DFT results

With DFT-r2SCAN, we obtain for wurtzite Ga0.75Sc0.25N with 50% Al on the cation sublattice (σ = 0, single SQS configuration, Al24Sc12Ga12N48) (remark: not checked against measurements) a longitudinal sound velocity v33^D of 8.52 km/s.
With DFT-r2SCAN, we obtain for Al substituting for Si at the (113) twin boundary in C54 TiSi2 (1.4 solutes/nm², a < b < c setting) a shortest Al-Si contact of 2.67 angstrom, a shortest Al-Ti contact of 2.80 angstrom, a Bader-analysis charge state of the aluminum solute (negative = electrons gained) of 0.94 e and an additional expansion perpendicular to the boundary plane vs. the clean boundary of 0.01 angstrom.
Calculations on an isolated neutral C–Fe atom pair (lowest-energy electronic state found) with scalar-relativistic r²SCAN yield an energy of the highest occupied orbital at an internuclear distance of 0.8 Å of -2.06 eV, an energy of the highest occupied orbital at an internuclear distance of 0.9 Å of -3.75 eV, an energy of the highest occupied orbital at an internuclear distance of 1 Å of -4.01 eV, an energy of the highest occupied orbital at an internuclear distance of 1.1 Å of -4.29 eV, an energy of the highest occupied orbital at an internuclear distance of 1.2 Å of -4.56 eV and an energy of the highest occupied orbital at an internuclear distance of 1.3 Å of -4.78 eV.
With PBE0-D3(BJ)//ωB97X-D3(BJ), we obtain for the gas-phase dissociative ionization e⁻ + C6H5Cl → C6H4Cl (SMILES Clc1[c]cccc1) + H⁺ + 2 e⁻ (parent molecule: chlorobenzene) a thermodynamic threshold (T = 0 K) of 18.37 eV.
Calculations on B2H6 on the 2×1 reconstructed Ge(100) surface terminated by one Cl per dimer atom (intact molecule, surface coverage 0.78 nm^-2) with rev-vdW-DF2//r²SCAN+rVV10 (remark: not checked against measurements) yield an electronic adsorption energy ΔE_ads, exothermic negative of -0.17 eV.
Calculations on the gas-phase reaction YCp2(NMe2) → YCp2 + NMe2 with a collision-limit estimate on ωB97M-V//PBE0-D3(BJ) (remark: not checked against measurements) yield a common logarithm of an upper bound on the high-pressure-limit rate constant in s⁻¹ at 200 °C of -19.3, a common logarithm of an upper bound on the high-pressure-limit rate constant in s⁻¹ at 300 °C of -12.4 and a common logarithm of an upper bound on the high-pressure-limit rate constant in s⁻¹ at 400 °C of -7.6.
Calculations on H2 adsorbed on TiN(111), with a full layer of O in the places of the next N, and H on one O in three, carrying the product of O-H* + RuO4 → O* and (RuO4·H)* (0.93 nm² of surface per supercell) with optB88-vdW//r²SCAN+rVV10 (remark: not checked against measurements; a structure isn't fully relaxed; includes a rearrangement of the surface; the adsorbed molecule has a nearly broken bond; the reference surface relaxed to a lower form) yield an adsorption energy of the intact molecule, negative when bound of -0.95 eV.
With DFT-PBEsol, we obtain for adsorbed Ru cluster of size n = 5 on W(110) (most stable cluster geometry obtained, surface reaction not included) (remark: the same calculation in r2SCAN+rVV10 missed its lab check) an energy gain per atom on clustering of isolated adatoms (positive if clustering is favourable) of 0.09 eV, a dissociation energy for loss of one atom as an isolated adatom of 0.10 eV, a formation energy per atom with respect to bulk metal of 0.15 eV, an Eb = (E_slab + n E_atom − E_cluster/slab)/n of 7.62 eV and an E_frag (3 + 2 atoms, fragments adsorbed) of 0.35 eV.
With HSE06-D3//r²SCAN+rVV10, we obtain for SF6 on chlorinated monoclinic HfO2(-111) with 2.3 terminal and 6.9 bridging Cl per nm² (intact molecule, surface coverage 0.76 nm^-2) (remark: not checked against measurements) an electronic adsorption energy ΔE_ads, exothermic negative of -0.27 eV.
With DFT-HSE06, we obtain for Cd incorporated on the Al sublattice in InAl7N8 (space group Cm) (ordered alloy, Wyckoff position 2a, coordinated by 4 N at an average distance of 1.91 Å) (remark: a further charge may be stable; not checked against measurements) a highest stable charge q of 0.00 e and a lowest value of q among the stable charge states of -1 e.
Calculations on an isolated pair of neutral Si and Re atoms (lowest electronic state found, relative to the separate atoms) with scalar-relativistic ωB97M-V (remark: not checked against measurements; lacks spin-orbit coupling, which matters here) yield a two-body interaction energy at 1.5 Å separation of 10.57 eV, a two-body interaction energy at 1.6 Å separation of 5.358 eV, a two-body interaction energy at 1.8 Å separation of -0.210 eV and a two-body interaction energy at 2 Å separation of -2.267 eV.
With PBEsol on HSE06 geometries, we obtain for the Si self-interstitial in zinc-blende SiGe (space group F-43m) (an ordered alloy, charge +1, spin 1/2, about C1 symmetry, nucleus: Ge with 5 Si at 2.39 to 2.76 Å and 2 Ge at 2.49 to 2.77 Å, part of the defect, 2.39 Å from the atom with the most spin) (remark: this charge is never the stable one; sensitive to the k-mesh; rough, as it's sensitive to the k-mesh; the isotropic part lacks core polarization) an isotropic component of the germanium-73 hyperfine tensor of 0.20 MHz and a ⁷³Ge dipolar hyperfine constant T (A∥ = a_iso + 2T) of -2.44 MHz.
Calculations on an O vacancy (charge +1; the missing O was bonded to 1 Ga and 2 Zn; nearest metals Zn at 1.4 Å, Ga at 1.8 Å, Zn at 3.0 Å, Zn at 3.3 Å and Ga at 3.4 Å) in a-GaZnO (Ga:Zn = 1:2) with HSE06 on r²SCAN geometries (remark: not checked against measurements; a learned potential made the glass; this form is never the stable one in HSE06) yield a root-mean-square width of the entire electron spin resonance spectrum arising from indium, gallium and hydrogen hyperfine interactions of 79.8 mT, an rms EPR linewidth ΔB_rms (whole pattern, In, Ga and H hyperfine structure, top-contributing nucleus left out) of 0.7 mT and a participation ratio P of the spin distribution (~160-atom cell, whole cell = 1) of 0.035.
Calculations on an adatom of O on free-standing monolayer h-BN with r²SCAN+rVV10 (remark: the carrier is lower when delocalised; the conduction band edge is a weakly bound state; such values missed their lab check) yield a donor ionization energy (1+/0) of 7.01 eV.
With DFT-r2SCAN, we obtain for O diffusion along the coincidence interface of Cu(111) with bcc Ta(110) (14:10 coincidence cell, rotation angle 10.2°, Ta strained by 3.1% and -2.7%) (remark: this method missed its lab check; an idealized interface) a ΔE for moving the solute from its most stable bulk Cu site to the segregation site (negative = downhill) of -4.23 eV.
With ωB97M(2)//PBE0-D3(BJ), we obtain for the gas-phase reaction SnMe3(NMe2) → SnHMe3 + MeN=CH2 (remark: not checked against measurements) a reaction enthalpy at 298 K of 92.7 kJ mol⁻¹.
Calculations on one Ar atom in phosphosilicate glass with one P to eight Si (modelled as Si32P4O74) (at one cell's lowest site, centred 3.02 Å from the nearest atom of the undisturbed glass, closest contact Ar to O 3.16 Å, at rest) with r²SCAN+rVV10 (remark: the glass is a bond-switching model) yield a highest harmonic vibrational wavenumber of the guest in the rigid glass of 90 1/cm, a rigid-host harmonic frequency ω of guest mode 2 (in descending order of frequency) of 70 1/cm and a 3rd highest harmonic frequency of the guest (host atoms fixed) of 50 1/cm.
Calculations on the (20-21) surface of Ru (space group P63/mmc) (unreconstructed, terrace ending in a close pair of planes, vicinal to (10-10), lowest-energy edge termination in PBEsol, whose least coordinated atom is Ru with 8 neighbours) with RPBE on rescaled PBEsol geometries (remark: not checked against measurements) yield a surface energy of 2.77 J m⁻².
Calculations on SiF* + * → F* + Si* on Rh(111), with * a surface site with harmonic transition-state theory on rev-vdW-DF2 (remark: this method missed its lab check on barriers) yield a log10 k_fwd (s⁻¹) at 200 °C of -7.4, a log10 k_fwd (s⁻¹) at 300 °C of -3.8, a log10 k_fwd (s⁻¹) at 400 °C of -1.3 and a log₁₀(k_−1/s⁻¹), reverse step, per site with θ = 1 for each reacting adsorbate, T = 300 °C of 11.4.
With optB88-vdW//rev-vdW-DF2, we obtain for Pt-adsorbed PtSi(011) (Si termination, axis order b < a < c) (slab area 1.58 × 10⁻¹⁴ cm² per cell) (remark: not checked against measurements; the surface itself rearranges; may be far too high, as forms that rebuild the surface were set aside) an E_f per adsorbate at 17.7 nm⁻² (average, referenced to bulk Pt) of 0.00 eV.
With HSE06 ΔSCF on r²SCAN+rVV10 geometries, we obtain for a surface O atom (bonded to 3 Al; accepting an H bond from O; 2.9 Å below the adsorbate-free surface's top heavy atom) beside intact adsorbed TiI4 on amorphous Al2O3 with 7.2 OH per nm² (coverage 0.90 per nm²) (remark: its lab check passed, but had no case like this; one small patch, and a learned potential made the glass; the surface is metastable, as it has a lower form; partly dissociated, with a bond stretched by over 18%; a bond of the surface opens) an O 1s binding energy (referenced to the vacuum level of the adsorbate-free surface, calibrated to one measured line) of 535.92 eV and an EB(O 1s) − EB(substrate O 1s) of -0.07 eV.
With transition-state theory on r²SCAN+rVV10 (no better than guessing on published processes), we obtain for the initial uptake of isopropoxodimethylaluminium with no inhibitor on TiN(111) bearing a full monolayer of O on the next N sites, one third of them capped with H, vs. amorphous SiO2 at 4.1 OH/nm² (10 Pa precursor partial pressure) (remark: this method missed its lab check on sticking probabilities; first steps on ideal surfaces, not a film's selectivity; one patch of a glass that a learned potential made; the reference surface relaxed to a lower form; the slab has a lower form; this approach missed its lab check on selectivity; uptake on SiO2 may be too high) a log10 of the uptake rate on oxidised TiN over that on SiO2 at 150 °C of 0.0, a log10 of the uptake rate on oxidised TiN over that on SiO2 at 250 °C of 0.0 and a log10 of the uptake rate on oxidised TiN over that on SiO2 at 350 °C of 0.0.
With r²SCAN+rVV10, we obtain for Al-doped rutile TiO2 with 2 Al replacing Ti and 1 O vacancy per 16 formula units (lowest arrangement found, (001) film at -1% biaxial strain, space group Fmm2, the ideal rutile cell's axes a ≤ b) (remark: this method missed its lab check; the rutile cell can't hold a distortion that may lower it; functionals disagree on whether it's polar; the cell is polar, so this may be a frozen ferroelectric's response; r2SCAN+rVV10 missed a lab check of how strain shifts anatase's soft mode; undoped rutile TiO2 comes out much too soft) a soft-mode frequency along the a axis of 87 1/cm, a b-axis soft-mode frequency of 87 1/cm, a frequency of the soft mode polarized along c of 51 1/cm, a soft-mode fraction of the ionic dielectric tensor component ε_ion,aa of 0.36, a proportion of the ionic dielectric response along b arising from the soft phonon of 0.36 and a fraction of the c-axis ionic permittivity due to the soft mode of 0.66.
Calculations on gas-phase ligand exchange between WCl6 and Si2H6 to form WHCl5 and SiH3SiH2Cl with transition-state theory with Eckart tunneling on PBE0-D3(BJ)//ωB97X-D3(BJ) (remark: not checked against measurements; part of the path wasn't followed, so the barrier may be higher) yield a decadic logarithm of the reaction rate constant in cm³ per molecule per second at 100 °C in the high-pressure limit of -25.5, a decadic logarithm of the reaction rate constant in cm³ per molecule per second at 200 °C in the high-pressure limit of -23.0, a decadic logarithm of the reaction rate constant in cm³ per molecule per second at 300 °C in the high-pressure limit of -21.4 and a decadic logarithm of the reaction rate constant in cm³ per molecule per second at 400 °C in the high-pressure limit of -20.2.